{"compound": "ReP", "space_group": "P-6m2, hexagonal", "method": "r²SCAN", "average volume per atom [Å^3/atom]": 14.2}
{"compound": "Pd3SnO8", "space_group": "P21/c, monoclinic", "system": "temperature: 900, bands: hse06, doping: 19", "method": "Boltzmann transport at a constant relaxation time (r2SCAN's bands fitted to HSE06's, with spin-orbit coupling)", "thermoelectric power from the band structure alone for 10¹⁹ holes/cm³ at 900 K [uV/K]": 697, "conductivity mass of holes (p = 10¹⁹ cm⁻³, T = 900 K) [m₀]": 7.54, "Nv*K* (p-type, 10¹⁹ cm⁻³, 900 K)": 1.0, "p-type PF_max (900 K, τ = 10 fs) [μW/(cm K²)]": 33.3, "(S²σ)_max for hole doping along the highest-PF axis (CRTA, τ = 10 fs, T = 900 K) [μW/(cm K²)]": 67.5, "p-type power factor anisotropy at 900 K (best-axis peak over worst-axis value at the same doping)": 9.9}
{"compound": "Mg6Zn3Ga", "space_group": "P63mc", "method": "revTPSS", "calculated electronic band gap [eV]": 0.00}
{"compound": "YCI", "space_group": "P21/c, monoclinic", "method": "r2SCAN+D4", "net spin moment [μ_B/atom]": 0.00}
{"compound": "Sc3InO6", "space_group": "Ibca", "method": "r²SCAN", "average volume per atom [Å^3/atom]": 12.2}
{"compound": "Cu11CoIn4S16", "space_group": "P-4m2, tetragonal", "method": "r2SCAN+rVV10", "average volume per atom [Å^3/atom]": 18.9}
{"compound": "NaCr(SeO3)2 (10-10)", "space_group": "P3, trigonal", "method": "r2SCAN+U", "specific surface energy [J/m^2]": 0.74}
{"compound": "WMo3O6", "space_group": "R3, rhombohedral", "method": "r2SCAN+U", "maximum atomic magnetic moment μ_max [μ_B]": 1.70, "Js [T]": 0.00, "min(E_non-FM) − EFM [meV per magnetic atom]": -237}
{"compound": "chalcopyrite zinc germanium arsenide", "system": "temperature: 300", "method": "Boltzmann equation in PET-MAD, on a structure that the potential relaxed and DFT didn't", "relative weight of the Wigner coherence term in κ_lat at 300 K (BTE with an ML interatomic potential) [%]": 1.39, "four-phonon scattering fraction for heat-carrying phonons at 300 K (BTE, MLIP) [%]": 8.5, "phonon mean free path at which the normalized cumulative κL reaches 0.5 (BTE with an MLFF, T = 300 K) [nm]": 164.1, "lattice thermal conductivity along the a axis at 300 K from the Boltzmann transport equation with a machine learning interatomic potential [W m⁻¹ K⁻¹]": 21.47, "phononic thermal conductivity κph parallel to the crystallographic b axis at 300 K from the BTE with a machine learning potential (MLP) [W m⁻¹ K⁻¹]": 21.47, "MLIP-based BTE lattice thermal conductivity along c at 300 K [W m⁻¹ K⁻¹]": 21.54, "observed": "thermal conductivity 0.11 W/(cm K) (300 K), thermal conductivity 0.114 W/(cm K) (chalcopyrite)"}
{"compound": "Sn2SbAs3", "space_group": "Imm2, orthorhombic", "method": "r2SCAN+rVV10", "plasma frequency along the a axis [eV]": 8.29, "ωp (E ∥ b) [eV]": 8.43, "ωp (E ∥ c) [eV]": 2.63, "largest principal value of the plasma frequency tensor [eV]": 8.43}
{"compound": "CsRbMgCd2Te4", "space_group": "Ima2, orthorhombic", "method": "r2SCAN+rVV10", "net spin moment [μ_B/atom]": 0.00}
{"compound": "SeOClF", "space_group": "P21", "method": "r2SCAN+D4", "net spin moment [μ_B/atom]": 0.00}
{"compound": "PdScTe", "space_group": "Pnma, orthorhombic", "method": "r²SCAN", "net spin moment [μ_B/atom]": 0.00}
{"compound": "In2Ga3O6N", "space_group": "R3m", "method": "r²SCAN", "mass density [g/cm^3]": 6.59, "energy above the lowest-energy combination of other phases [meV/atom]": 17, "cohesive energy [eV/atom]": 4.66}
{"compound": "Hf3TaPbBi3", "space_group": "R3, rhombohedral", "method": "r2SCAN, intrinsic part, bands filled at 300 K", "r²SCAN intrinsic SHC for a spin current polarized along its flow direction [ħ/e S/cm]": 208, "spin Hall conductivity (r2SCAN) [ħ/e S/cm]": -520}
{"compound": "Zr3Hg", "space_group": "Pm-3n, cubic", "method": "r²SCAN", "net spin moment [μ_B/atom]": 0.00}
{"compound": "Be4TeO7", "space_group": "P63mc, hexagonal", "system": "temperature: 300", "method": "Boltzmann equation in PET-MAD, on a structure that the potential relaxed and DFT didn't", "directionally averaged lattice contribution to the thermal conductivity at 300 K (MLFF + BTE) [W m⁻¹ K⁻¹]": 56.62, "MLIP-BTE lattice thermal conductivity κL in the best-conducting direction at 300 K [W m⁻¹ K⁻¹]": 60.76, "LTC in the most thermally resistive direction at 300 K from the phonon Boltzmann equation with MLIP force constants [W m⁻¹ K⁻¹]": 48.34, "ratio of largest to smallest principal lattice thermal conductivity at 300 K from the phonon Boltzmann equation with a machine-learnt potential": 1.26, "κL,avg (300 K, isotopically pure, BTE, MLIP) [W m⁻¹ K⁻¹]": 60.34, "avg. phonon linewidth/frequency (300 K, BTE, ML potential) [%]": 0.33}
{"compound": "TaW", "space_group": "Imma, orthorhombic", "method": "r²SCAN", "net spin moment [μ_B/atom]": 0.00}
{"compound": "LiAlSi2C3 (100)", "space_group": "Cmc21, orthorhombic", "method": "r²SCAN", "specific surface energy [J/m^2]": 1.69}
{"compound": "AgBS2", "space_group": "R3c, rhombohedral", "method": "r2SCAN+rVV10", "heat of formation [eV/atom]": -0.35}
{"compound": "Y3MgN (100)", "space_group": "Pm-3m, cubic", "method": "r²SCAN", "specific surface energy [J/m^2]": 1.03}
{"compound": "SrPd2Sn", "space_group": "R-3m, rhombohedral", "method": "r2SCAN with the coupling to phonons", "linear specific heat coefficient at the r2SCAN level [mJ/(mol K²)]": 6.22}
{"compound": "Cs2HfWB2O9", "space_group": "P212121, orthorhombic", "method": "r²SCAN", "remark": "without LO-TO splitting", "highest Γ-point phonon frequency [cm^-1]": 1459}
{"compound": "Ra6TmAc(BO3)6", "space_group": "R-3", "method": "r²SCAN", "heat of formation [eV/atom]": -3.05}